Calculated properties

formula, symmetry, case, method, remark, result
one He atom on free-standing monolayer 1H-WS2 with one S vacancy in the upper face, -, -, HSE06-D3(BJ) on r2SCAN+rVV10 geometries, "r2SCAN+rVV10 missed its lab check on the few such cases measured; partly strain, at r2SCAN+rVV10's lattice constant", "saddle-point energy for passage through the sheet, referenced to the gas phase 5.80 eV; barrier to pass through the sheet from its physisorption well on the upper side 5.82 eV"
"amorphous Si3N4 film surface with NH2 and NH site densities of 4.3 and 4.3 nm⁻², respectively", -, "reaction N-H* + MoO2Cl2 → N-MoO2Cl* + HCl at a full inhibitor layer of benzotriazole (bound by benzotriazole + NH2* → C6H4N3* + NH3; 3.4 per nm²), 1.16 nm² cell, gas at 10 Pa", transition-state theory on HSE06-D3(BJ)//r2SCAN+rVV10, not checked against measurements; a higher saddle may lie on the way; an unconfirmed saddle; its edge-sharing tetrahedra may be unusually reactive; one patch of a glass that a learned potential made; other bonds change too; the by-product is still bonded; the slab has a lower form; with estimated vibrations, "log10(r_net / s⁻¹) per site at 250 °C, competing reactions neglected -8.6; log10(r_net / s⁻¹) per site at 400 °C, competing reactions neglected -6.9; log10(r_net / s⁻¹) per site at 550 °C, competing reactions neglected -5.7"
aluminum nitride (AlN), -, "missing nitrogen atom (V_N), net spin 0 μB at charge -1 and 1 μB at charge -2", DFT (r2SCAN), the spin is unsure; a lower electronic state was found; such values missed their lab check, emission linewidth at 0 K for hole capture by the -2 charge state 0.41 eV
180° domain wall on (010) in polar orthorhombic (Pca21) Zr0.821Ti0.179O2, -, "with the tetragonal pattern reversed and the polar layers in register, which is locally Pbca, one random arrangement of 168 sites", r2SCAN+rVV10, -, mean Zr bond length in the bulk-like region of a domain 2.161 Å; mean Ti bond length in the bulk-like region of a domain 2.033 Å; mean bond length dav of Zr in the domain-wall layer 2.159 Å
alpha-Al2O3, R-3c, "vacancy of O, charge -1, spin 1/2, about C1 symmetry, nucleus: Al with 3 O at 1.92 to 2.03 Å, 2.68 Å from the atom with the most spin", DD-PBE0 on HSE06 geometries, this charge is never the stable one; the isotropic part lacks core polarization, ²⁷Al isotropic hyperfine coupling constant -8.41 MHz; axial hyperfine coupling constant b of ²⁷Al with A∥ = a + 2b 26.2 MHz
m-HfO2, -, "silicon–fluorine complex (Si_Hf–F_O), charge +1, on the O site with 3 Hf at 2.04 to 2.14 Å, atom: Hf with 6 O at 2.03 to 2.22 Å and 1 F at 2.12 Å, 2.1 Å from the defect", HSE06 ΔSCF on r2SCAN geometries, "such values missed their lab check, which had only other elements; the frozen core may make Hf's shifts 10 to 20% too large", "EB(Hf 4f) − EB(Hf 4f, perfect crystal) 0.43 eV"
α-quartz SiO2(0001) surface at a geminal hydroxyl coverage of 9.7 nm⁻², -, "surface O atom (bonded to H, and to C of the adsorbate; donating an H bond to O; 1.0 Å above the adsorbate-free surface's top heavy atom) beside reacted HCHO (turned into CH3O2 (with OH from the slab, on Si)), coverage 0.70 per nm²", HSE06 ΔSCF on r2SCAN+rVV10 geometries, "its lab check passed, but had no case like this; other products may be lower", binding energy Eb of the oxygen 1s level with respect to the vacuum level of the surface without adsorbates (calibrated to one measured line) 538.50 eV; O 1s binding energy shift relative to the substrate peak 0.52 eV
amorphous InGaZnO4 (cooled at 270 K/ps), -, "Ga atom (bonded to 4 O at 1.80 to 1.89 Å) (the lower in coupling of 2 such), defect-free, quenched sample 8", DFT (r2SCAN), such values missed their lab check; a learned potential made the glass, ⁷¹Ga quadrupole coupling C_Q (eQV_zz/h) -20.0 MHz; asymmetry parameter of the nuclear quadrupole interaction 0.57
electron-attachment-induced cleavage of vapor-phase ScI2(OH) into neutral ScI(OH) and the atomic iodine anion, -, -, PBE0-D3(BJ)//ωB97X-D3(BJ), not checked against measurements, thermochemical threshold at 0 K 0.79 eV
dissociation of adsorbed C2H4 into adsorbed CH2CH and H on Al/Sc-terminated Al3Sc(111) with 13.8 preadsorbed N atoms per nm², -, 1.16 nm² cell, rev-vdW-DF2, "not checked against measurements; the surface itself rearranges; the layer rearranges into a lower form than its reference; the layer rearranges into a higher form than its reference, and a lower one may exist; the layer has a lower arrangement that the search missed; the layer is metastable", ΔE of reaction with adsorbates at infinite separation -0.31 eV
the gas-phase dissociation SiCl(NH2)3⁺ → SiCl(NH2)2⁺ + NH2, -, -, ωB97M-V//ωB97X-D3(BJ), not checked against measurements, energy change on dissociation at 0 K 1.90 eV
the Σ7 (111) twist grain boundary in fcc Au, -, -, DFT (PBEsol), the same calculation in r2SCAN missed its lab check; sensitive to the k-points, grain boundary energy per unit area 0.213 J/m^2